Simulation summary

Q: What does MGGAC give for Pt5Cu in P-62m, no. 189?
A: The density of states within about 0.2 eV of the Fermi level is 1.558 states/eV per atom.

Task: estimate the r2SCAN result for Zr2PtIr3Si4 in P-4m2.
Answer: density of states within about 0.2 eV of the Fermi level 0.312 states/eV per atom, shear modulus (Hill average) 62.97 GPa, Young's modulus (Hill average) 172.5 GPa, elastic constant C11 285.5 GPa, elastic constant C12 165.9 GPa and elastic constant C13 202.6 GPa

Task: estimate the PBEsol result for VRhCoNi in Pmmm (on the lattice of VRhCoPt) (remark: doubtful).
Answer: density of states within about 0.2 eV of the Fermi level 0.722 states/eV per atom, mean Fermi velocity 2.471 10⁵ m/s, spin polarisation near the Fermi level -66.77 %, largest spin moment on one atom 1.069 μB, magnetocrystalline anisotropy (positive for an easy axis) 0.026 meV/atom and magnetocrystalline anisotropy per volume (positive for an easy axis) 0.321 MJ/m³

Q: What does r2SCAN give for Ti2CuAl in Pmmm, no. 47 (P = 12 GPa)?
A: The density of states within about 0.2 eV of the Fermi level is 0.724 states/eV per atom.

Task: estimate the r2SCAN result for Ba2WAgO6 in C2/m, no. 12.
Answer: density of states within about 0.2 eV of the Fermi level 0.228 states/eV per atom

Task: estimate the HSE03+SOC result for Au3Ni4In2 in C2/m, no. 12 (+2% biaxial strain parallel to (001), zero out-of-plane strain).
Answer: density of states within about 0.2 eV of the Fermi level 0.379 states/eV per atom

Task: estimate the LDA result for Y2Co2In in P4/mbm (remark: doubtful).
Answer: density of states within about 0.2 eV of the Fermi level 0.923 states/eV per atom, spin polarisation near the Fermi level -6.14 % and largest spin moment on one atom 0.153 μB

Task: estimate the SCAN+rVV10 result for Rb3ReH6 in Fm-3m, no. 225 (at the lattice parameters of Cs3ReH6).
Answer: density of states within about 0.2 eV of the Fermi level 0.623 states/eV per atom, spin polarisation near the Fermi level -100 % and largest spin moment on one atom 1.895 μB

Q: What does r²SCAN+rVV10 give for Ge2SiC in R-3m (at 1.5 GPa)?
A: The density of states within about 0.2 eV of the Fermi level is 0.193 states/eV per atom.

Q: What does HSE06 give for Ge3Si2C in Cm (at 12 GPa)?
A: The density of states within about 0.2 eV of the Fermi level is 0.043 states/eV per atom.

Q: What does AM05 give for SrCaPd2Al4Si2 in C2, no. 5?
A: The density of states within about 0.2 eV of the Fermi level is 0.299 states/eV per atom.

Task: estimate the LDA result for NiAs-type titanium(II) telluride in P63/mmc, no. 194 (P = 1.5 GPa).
Answer: density of states within about 0.2 eV of the Fermi level 0.720 states/eV per atom and mean Fermi velocity 2.084 10⁵ m/s

Q: What does PBEsol give for Fe2Co5Ni2Si in P4/mmm, no. 123 (remark: doubtful)?
A: The density of states within about 0.2 eV of the Fermi level is 1.840 states/eV per atom.

Q: What does r2SCAN give for Ti2NiLi5 in I4/mmm?
A: The density of states within about 0.2 eV of the Fermi level is 0.739 states/eV per atom.

Task: estimate the M06-SX result for Y2Pt4MgGa in P-3m1, no. 164.
Answer: density of states within about 0.2 eV of the Fermi level 0.324 states/eV per atom

Task: estimate the PBEsol+SOC result for Fe3Pt in Immm, no. 71.
Answer: density of states within about 0.2 eV of the Fermi level 0.797 states/eV per atom, largest spin moment on one atom 2.671 μB and largest orbital moment on one atom, in size 0.092 μB
Measurements on Fe3Pt (ordered fcc, Pm-3m) find an ordered moment of 2.7 μB (for Fe).

Q: What does rSCAN give for Ti2TaAl3 in Cmmm, no. 65 (-3.6% axial strain in the [100] direction)?
A: The density of states within about 0.2 eV of the Fermi level is 0.629 states/eV per atom.

Q: What does LDA give for Nb4Zn3 in P6/mmm, no. 191 (remark: doubtful)?
A: The density of states within about 0.2 eV of the Fermi level is 0.647 states/eV per atom.

Task: estimate the PBEsol result for TaCu5 in P-62m, no. 189 (+2% axial strain in the [0001] direction).
Answer: density of states within about 0.2 eV of the Fermi level 0.401 states/eV per atom, energy relative to the unstrained cell 3.515 meV/atom and uniaxial stress, positive in tension 4.910 GPa

Task: estimate the r2SCAN result for Zr3NbAl2C2 in P3m1, no. 156 ((0001) biaxial strain, ε = +1%).
Answer: density of states within about 0.2 eV of the Fermi level 0.363 states/eV per atom, energy relative to the unstrained cell 2.664 meV/atom and mean in-plane stress, positive in tension 2.699 GPa

Q: What does HSE06 give for Fe5Ga in C2/m, no. 12 (FM)?
A: The density of states within about 0.2 eV of the Fermi level is 0.350 states/eV per atom, the spin polarisation near the Fermi level is -38.81 % and the largest spin moment on one atom is 3.001 μB.

Task: estimate the PBEsol result for Ti3V3C4 in P3m1, no. 156.
Answer: density of states within about 0.2 eV of the Fermi level 0.499 states/eV per atom, spin polarisation near the Fermi level 0.26 % and largest spin moment on one atom 0.458 μB

Task: estimate the PBEsol result for Co4Rh5Zn in P4/mmm, no. 123.
Answer: density of states within about 0.2 eV of the Fermi level 1.490 states/eV per atom, spin polarisation near the Fermi level -2.44 % and largest spin moment on one atom 1.564 μB

Task: estimate the PBEsol result for Ti5VAlC3 in R3m, no. 160.
Answer: density of states within about 0.2 eV of the Fermi level 0.620 states/eV per atom, spin polarisation near the Fermi level 6.31 % and largest spin moment on one atom 0.159 μB